{"formula": "wurtzite AlN", "sg": "P63mc", "case": "Li on Al's site, charge -1, spin 1/2, about C3v symmetry", "xc": "r2SCAN on HSE06 geometries", "N↑ − N↓ summed over all Al atoms [electrons]": 0.00, "N↑ − N↓ summed over all Li atoms [electrons]": 0.02, "N↑ − N↓ summed over all N atoms [electrons]": 0.99}
{"formula": "alpha-Al2O3", "sg": "R-3c", "case": "C on Al's site next to C on O's site, charge 0, spin 1/2, about C1 symmetry", "xc": "r2SCAN on HSE06 geometries", "N↑ − N↓ summed over all Al atoms [electrons]": 0.08, "N↑ − N↓ summed over all C atoms [electrons]": 0.69, "N↑ − N↓ summed over all O atoms [electrons]": 0.23}
{"formula": "HfSiO4", "sg": "I41/amd", "case": "Al on Si's site next to F on O's site, charge -1, spin 1/2, about Cs symmetry", "xc": "DFT-HSE06", "remark": "this charge is never the stable one", "N↑ − N↓ summed over all Al atoms [electrons]": 0.00, "N↑ − N↓ summed over all F atoms [electrons]": 0.05, "N↑ − N↓ summed over all Hf atoms [electrons]": 0.70, "N↑ − N↓ summed over all O atoms [electrons]": 0.22, "N↑ − N↓ summed over all Si atoms [electrons]": 0.03}
{"formula": "Si (elemental silicon)", "case": "aluminum at a substitutional site paired with selenium at a substitutional site, charge 0, spin 1/2, about C3v symmetry", "xc": "DD-PBE0 on HSE06 geometries", "remark": "probably depends on the cell's size", "N↑ − N↓ summed over all Al atoms [electrons]": 0.02, "N↑ − N↓ summed over all Se atoms [electrons]": 0.04, "N↑ − N↓ summed over all Si atoms [electrons]": 0.94}
{"formula": "sinoite (disilicon dinitride oxide)", "case": "aluminum at the silicon position paired with boron at the silicon position, charge -1, spin 1/2, about C1 symmetry", "xc": "DD-PBE0 on HSE06 geometries", "N↑ − N↓ summed over all Al atoms [electrons]": 0.00, "N↑ − N↓ summed over all B atoms [electrons]": -0.01, "N↑ − N↓ summed over all N atoms [electrons]": 0.94, "N↑ − N↓ summed over all O atoms [electrons]": 0.06, "N↑ − N↓ summed over all Si atoms [electrons]": 0.01}
{"formula": "HfZrO4", "sg": "Pc", "case": "Al on Hf's site next to Al on Hf's site, polar orthorhombic phase, Hf and Zr in alternate (001) planes, charge -1, spin 1/2, about C1 symmetry", "xc": "DFT-HSE06", "remark": "this charge is never the stable one", "N↑ − N↓ summed over all Al atoms [electrons]": -0.01, "N↑ − N↓ summed over all Hf atoms [electrons]": 0.00, "N↑ − N↓ summed over all O atoms [electrons]": 1.02, "N↑ − N↓ summed over all Zr atoms [electrons]": -0.01}